Calculated properties

## an extra Cd atom in amorphous Al2O3, mean over cells' lowest sites
PBEsol on r²SCAN geometries results
remark: not checked against measurements; a learned potential made the glass
transition level ε(0/2+) measured from the VBM: 2.19 eV

## 4H-SiC in P6_3mc, substitutional manganese on the carbon site, lattice site of multiplicity 2 and Wyckoff letter a, bonded to 4 Si, bond lengths averaging 1.89 Å
G₀W₀@r²SCAN + r²SCAN relaxation energies results
remark: less sure for a partly filled d or f shell; the host's gap may be too narrow; not converged with the cell's size; not checked against measurements
transition level ε(-/0) measured from the VBM: 2.71 eV

## GaN, Agᵢ, spin-polarized, total moment 1 μB at charge state +2 and 0 μB at charge state +1
DFT-HSE06 results
transition level ε(+/2+) measured from the VBM: 0.25 eV
transition level ε(+/2+) measured down from the CBM: 2.97 eV

## B-Ta₂O₅ in C2/c, Ag_{Ta}
DFT-HSE06 results
remark: less sure for a partly filled d or f shell; the host's gap is unsure
transition level ε(2-/3+) measured from the VBM: 1.45 eV
transition level ε(2-/3+) measured down from the CBM: 3.31 eV
transition level ε(3-/2-) measured from the VBM: 1.93 eV
transition level ε(3-/2-) measured down from the CBM: 2.83 eV
transition level ε(4-/3-) measured from the VBM: 3.00 eV
transition level ε(4-/3-) measured down from the CBM: 1.76 eV

## monoclinic HfO2 in P21/c, Sn on Hf's site, net spin 1 μB at charge -1 and 0 μB at charge -2
DFT-HSE06 results
remark: one charge is never the lowest (negative U)
transition level ε(2-/-) measured from the VBM: 4.34 eV
transition level ε(2-/-) measured down from the CBM: 1.38 eV

## cubic SrTiO₃, Niᵢ
r²SCAN with HSE06 band edges results
remark: a lower state may be missing; less sure for a partly filled d or f shell; the host's gap is unsure
transition level ε(3+/4+) measured from the VBM: 0.64 eV
transition level ε(3+/4+) measured down from the CBM: 2.70 eV
transition level ε(2+/3+) measured from the VBM: 0.90 eV
transition level ε(2+/3+) measured down from the CBM: 2.44 eV

## Au on Pt's site beside a vacancy of Se in free-standing monolayer 1T-PtSe2
DFT-HSE06 results
remark: an unsure charge correction; such values missed their lab check
transition level ε(+/2+) measured from the VBM: -0.50 eV
transition level ε(+/2+) measured down from the CBM: 2.48 eV
defect level ε(+2/+1) with respect to the vacuum level: -6.63 eV

## an extra Cu atom in amorphous CaMgSi2O6, mean over cells' lowest sites
PBEsol on r²SCAN geometries results
remark: not checked against measurements; a learned potential made the glass
transition level ε(+/2+) measured from the VBM: 0.54 eV
transition level ε(-/+) measured from the VBM: 3.28 eV

## I_Se in free-standing monolayer 2H-MoSe₂
dielectric-dependent range-separated hybrid r²SCAN results
remark: such values missed their lab check
transition level ε(0/+) measured from the VBM: 1.42 eV
transition level ε(0/+) measured down from the CBM: 1.02 eV
defect level ε(+1/0) with respect to the vacuum level: -4.57 eV
transition level ε(-/0) measured from the VBM: 2.11 eV
transition level ε(-/0) measured down from the CBM: 0.32 eV
defect level ε(0/-1) with respect to the vacuum level: -3.87 eV

## InP, Taᵢ
DFT-HSE06 results
remark: a lower state may be missing; spin-orbit coupling matters here, and is left out; less sure for a partly filled d or f shell; a charge may not be stable; this method missed its lab check
transition level ε(3+/4+) measured from the VBM: 0.62 eV
transition level ε(3+/4+) measured down from the CBM: 0.80 eV
transition level ε(2+/3+) measured from the VBM: 0.63 eV
transition level ε(2+/3+) measured down from the CBM: 0.78 eV

## zinc-blende SiGe in F-43m, interstitial Zn, an ordered alloy, net spin 1 μB at charge +1 and 0 μB at charge 0
HISS results
remark: this method missed its lab check
transition level ε(0/+) measured from the VBM: 0.77 eV
transition level ε(0/+) measured down from the CBM: 0.58 eV

## tetragonal PbTiO₃ in P4mm, Sn_{Pb}
G₀W₀@r²SCAN + r²SCAN relaxation energies results
remark: the host's gap is unsure; not converged with the cell's size; not checked against measurements
transition level ε(0/2+) measured from the VBM: 1.18 eV

## Cr on B's site in free-standing monolayer h-BN
dielectric-dependent range-separated hybrid r²SCAN results
remark: such values missed their lab check
transition level ε(0/+) measured from the VBM: 0.83 eV
defect level ε(+1/0) with respect to the vacuum level: -7.02 eV
transition level ε(-/0) measured from the VBM: 6.08 eV
defect level ε(0/-1) with respect to the vacuum level: -1.76 eV

## Si, Alᵢ
DD-RSH-CAM + a hydrogenic model with r²SCAN's band mass results
remark: a lower state may be missing; this method missed its lab check
transition level ε(0/+) measured from the VBM: 1.06 eV
transition level ε(0/+) measured down from the CBM: 0.03 eV
expt.: Si (Fd-3m): defect level above the valence band 0.17 eV (for Al, donor, interstitial, after irradiation)

## β-Si₃N₄, Se_{N}, nitrogen site having 3 silicon neighbours, mean distance 1.74 Å, excess of spin-up over spin-down worth 1 μB at charge -2 and 0 μB at charge -3
DFT-HSE06 results
remark: it has rearranged away from the named sites; one charge is never the lowest (negative U)
transition level ε(3-/2-) measured from the VBM: 4.42 eV
transition level ε(3-/2-) measured down from the CBM: 1.34 eV

## extra Co atom in hydrogenated amorphous silicon carbide (SiC:H) with 42% H, energetically preferred site of each cell, arithmetic mean over cells
PBEsol on r²SCAN geometries results
remark: not checked against measurements; the glass is a bond-switching model; this method may prefer other sites
transition level ε(0/+) measured from the VBM: 0.37 eV

## c-BAs, Crᵢ
DFT-HSE06 results
remark: a lower state may be missing; less sure for a partly filled d or f shell; a charge may not be stable; this method missed its lab check
transition level ε(+/2+) measured from the VBM: 0.01 eV
transition level ε(+/2+) measured down from the CBM: 1.82 eV

## α-TeO₂ in P4₁2₁2, Sn_{Te}
DFT-HSE06 results
remark: the host's gap may be too narrow
transition level ε(2-/0) measured from the VBM: 2.35 eV
transition level ε(2-/0) measured down from the CBM: 1.86 eV

## β-Ga₂O₃, (In_{Ga} + V_{Ga}) complex, charge-state-specific ground-state geometry
DFT-HSE06 results
remark: not checked against measurements
transition level ε(2-/-) measured from the VBM: 2.04 eV
shift per unit pressure of the (-1/-2) defect level measured from the valence band edge, E_T − E_V: 15 meV/GPa
pressure coefficient of E_C − ε(-1/-2): 31 meV/GPa

## α-SnO, Rh_{Sn}
DFT-HSE06 results
remark: an unsure finite-size correction; less sure for a partly filled d or f shell; this method missed its lab check
transition level ε(-/0) measured from the VBM: 0.06 eV
transition level ε(-/0) measured down from the CBM: 0.29 eV

## Ga_Te in free-standing monolayer 2H-MoTe₂
DFT-HSE06 results
remark: such values missed their lab check
transition level ε(0/+) measured from the VBM: -0.05 eV
transition level ε(0/+) measured down from the CBM: 1.62 eV
defect level ε(+1/0) with respect to the vacuum level: -5.26 eV
transition level ε(-/0) measured from the VBM: 0.71 eV
transition level ε(-/0) measured down from the CBM: 0.86 eV
defect level ε(0/-1) with respect to the vacuum level: -4.51 eV

## α-Al₂O₃, Nᵢ, charge-state-specific ground-state geometry
DFT-HSE06 results
remark: not checked against measurements
transition level ε(-/0) measured from the VBM: 3.88 eV
shift per unit pressure of the (0/-1) defect level measured from the valence band edge, E_T − E_V: -7 meV/GPa
pressure coefficient of E_C − ε(0/-1): 58 meV/GPa

## CaF2 in Fm-3m, As on F's site
DD-RSH-CAM results
remark: a charge may not be stable; the host's gap may be too wide
transition level ε(3+/4+) measured from the VBM: 6.50 eV
transition level ε(3+/4+) measured down from the CBM: 6.84 eV
transition level ε(2+/3+) measured from the VBM: 6.55 eV
transition level ε(2+/3+) measured down from the CBM: 6.79 eV

## AlN, Si_{N}, spin-polarized, total moment 2 μB at charge state +3 and 3 μB at charge state +2
DD-r²SCAN results
remark: one charge is never the lowest (negative U); the spin is unsure
transition level ε(2+/3+) measured from the VBM: 1.87 eV
transition level ε(2+/3+) measured down from the CBM: 4.77 eV

## Ta3N5 in Cmcm, Si on N's site, on the 8f site with 4 Ta neighbours at a mean 2.12 Å
DFT-HSE06 results
remark: a lower state may be missing; a charge may not be stable; not checked against measurements
transition level ε(-/+) measured from the VBM: 2.17 eV
transition level ε(-/+) measured down from the CBM: 0.10 eV

## freestanding 2H-WSe₂ (monolayer, 4% biaxial tensile strain) with one W interstitial inside the sheet
r²SCAN+rVV10 + SOC results
remark: such values missed their lab check
transition level ε(0/+) measured from the VBM: 0.14 eV
transition level ε(0/+) measured down from the CBM: 0.83 eV
defect level ε(+1/0) with respect to the vacuum level: -5.12 eV

## excess Sb atom dissolved in fluorosilicate glass (SiOF) at 7% F, energetically preferred site of each cell, arithmetic mean over cells
PBEsol on r²SCAN geometries results
remark: not checked against measurements; the glass is a bond-switching model
transition level ε(2+/3+) measured from the VBM: 0.20 eV
transition level ε(+/2+) measured from the VBM: 1.40 eV
transition level ε(0/+) measured from the VBM: 2.77 eV
transition level ε(-/0) measured from the VBM: 4.67 eV

## Ga vacancy in freestanding monolayer GaTe
dielectric-dependent range-separated hybrid r²SCAN results
remark: such values missed their lab check
transition level ε(2-/-) measured from the VBM: 2.95 eV
transition level ε(2-/-) measured down from the CBM: -0.11 eV
defect level ε(-1/-2) with respect to the vacuum level: -3.14 eV

## isolated lithium adatom on an unsupported 2H-WS₂ monolayer
dielectric-dependent range-separated hybrid r²SCAN results
remark: a shallow level, mostly set by the cell's size; depends on the cell's size; such values missed their lab check
transition level ε(0/+) measured from the VBM: 2.14 eV
transition level ε(0/+) measured down from the CBM: 0.78 eV
defect level ε(+1/0) with respect to the vacuum level: -4.29 eV

## S-site substitutional O₂ in a single layer of GaS in vacuum
dielectric-dependent range-separated hybrid r²SCAN results
remark: such values missed their lab check
transition level ε(-/0) measured from the VBM: 3.98 eV
transition level ε(-/0) measured down from the CBM: 0.31 eV
defect level ε(0/-1) with respect to the vacuum level: -3.36 eV

## freestanding 1T-HfS₂ monolayer with one Au adatom
r²SCAN+rVV10 results
remark: depends on the cell's size; such values missed their lab check
transition level ε(-/0) measured from the VBM: 1.73 eV
transition level ε(-/0) measured down from the CBM: -0.10 eV
defect level ε(0/-1) with respect to the vacuum level: -4.98 eV

## In4AsP3 in P-43m, interstitial Al, an ordered alloy
r²SCAN+rVV10 with HSE06 band edges + a hydrogenic model with r²SCAN's band mass results
remark: a lower state may be missing
transition level ε(0/+) measured from the VBM: 1.14 eV
transition level ε(0/+) measured down from the CBM: 0.01 eV